Calculated properties

Task: estimate the MACE-MPA-0 (machine-learned potential) result for V6Mo3ZnW2 intermetallic [Immm].
Answer: bulk modulus 238 GPa